Calculated properties

With r2SCAN, we obtain for HfGeTe (P4/nmm, no. 129) a r2SCAN electron-phonon resistivity at room temperature in the lowest-resistivity direction of 11.26 μΩ cm, a maximum-to-minimum directional resistivity ratio from the r²SCAN functional of 16.35, an electrical resistivity due to phonon scattering at 77 K, calculated with Ziman's formula and the r2SCAN functional of 2.35 μΩ cm, a temperature coefficient of the phonon-limited resistivity at room temperature in r2SCAN of 0.367 % per K, a Drude mean free time of electrons at room temperature from the r2SCAN functional of 22.1 fs and a plasma energy ħω_p (r2SCAN) of 3.68 eV.
Calculations on NbVB2 (Amm2) with r2SCAN yield a r2SCAN electron-phonon resistivity at room temperature in the lowest-resistivity direction of 10.65 μΩ cm, a maximum-to-minimum directional resistivity ratio from the r²SCAN functional of 1.49, an electrical resistivity due to phonon scattering at 77 K, calculated with Ziman's formula and the r2SCAN functional of 0.62 μΩ cm, a temperature coefficient of resistivity (TCR) due to electron-phonon scattering at room temperature of 0.47 % per K, a Drude mean free time of electrons at room temperature from the r2SCAN functional of 23.1 fs and a plasma energy ħω_p (r2SCAN) of 4.17 eV.
With r2SCAN, we obtain for LiPt2Zn (P4/mmm, no. 123) a r2SCAN electron-phonon resistivity at room temperature in the lowest-resistivity direction of 4.58 μΩ cm, a maximum-to-minimum directional resistivity ratio from the r²SCAN functional of 1.13, an electrical resistivity due to phonon scattering at 77 K, calculated with Ziman's formula and the r2SCAN functional of 0.90 μΩ cm, a temperature coefficient of the phonon-limited resistivity at room temperature in r2SCAN of 0.36 % per K, a Drude scattering time τ at room temperature of 17.1 fs and a plasma energy ħω_p (r2SCAN) of 7.76 eV.
With r2SCAN, we obtain for ScZrBe2C2 (P-6m2, no. 187) a r2SCAN electron-phonon resistivity at room temperature in the lowest-resistivity direction of 14.16 μΩ cm, a maximum-to-minimum directional resistivity ratio from the r²SCAN functional of 1.23, an electrical resistivity due to phonon scattering at 77 K, calculated with Ziman's formula and the r2SCAN functional of 0.73 μΩ cm, a temperature coefficient of the phonon-limited resistivity at room temperature in r2SCAN of 0.50 % per K, a Drude mean free time of electrons at room temperature from the r2SCAN functional of 15.0 fs and a plasma energy ħω_p (r2SCAN) of 4.49 eV.
Calculations on AlB2-type YB2 (P6/mmm, no. 191) with r2SCAN yield a r2SCAN electron-phonon resistivity at room temperature in the lowest-resistivity direction of 14.10 μΩ cm, a maximum-to-minimum directional resistivity ratio from the r²SCAN functional of 1.11, an electrical resistivity due to phonon scattering at 77 K, calculated with Ziman's formula and the r2SCAN functional of 1.00 μΩ cm, a temperature coefficient of resistivity (TCR) due to electron-phonon scattering at room temperature of 0.48 % per K, a Drude mean free time of electrons at room temperature from the r2SCAN functional of 12.4 fs and a plasma energy ħω_p (r2SCAN) of 5.21 eV.
Calculations on rock-salt ScAs (Fm-3m) with r2SCAN yield a r2SCAN electron-phonon resistivity at room temperature in the lowest-resistivity direction of 18.05 μΩ cm, a maximum-to-minimum directional resistivity ratio from the r²SCAN functional of 1, a phonon-limited electrical resistivity at 77 K from the Ziman formula of 1.78 μΩ cm, a temperature coefficient of the phonon-limited resistivity at room temperature in r2SCAN of 0.39 % per K, a Drude mean free time of electrons at room temperature from the r2SCAN functional of 40.2 fs and a plasma energy ħω_p (r2SCAN) of 2.59 eV.
Calculations on Ta3ReTc2 (P-3m1, no. 164) with r2SCAN yield a r2SCAN electron-phonon resistivity at room temperature in the lowest-resistivity direction of 3.85 μΩ cm, a maximum-to-minimum directional resistivity ratio from the r²SCAN functional of 1.01, an electrical resistivity due to phonon scattering at 77 K, calculated with Ziman's formula and the r2SCAN functional of 0.48 μΩ cm, a temperature coefficient of the phonon-limited resistivity at room temperature in r2SCAN of 0.37 % per K, a Drude mean free time of electrons at room temperature from the r2SCAN functional of 47.3 fs and a plasma energy ħω_p (r2SCAN) of 5.17 eV.
Calculations on RbPdPb (P21/m) with r2SCAN yield a r2SCAN electron-phonon resistivity at room temperature in the lowest-resistivity direction of 28.95 μΩ cm, a maximum-to-minimum directional resistivity ratio from the r²SCAN functional of 68.74, an electrical resistivity due to phonon scattering at 77 K, calculated with Ziman's formula and the r2SCAN functional of 14.62 μΩ cm, a temperature coefficient of the phonon-limited resistivity at room temperature in r2SCAN of 0.337 % per K, a Drude mean free time of electrons at room temperature from the r2SCAN functional of 9.5 fs and a plasma energy ħω_p (r2SCAN) of 2.91 eV.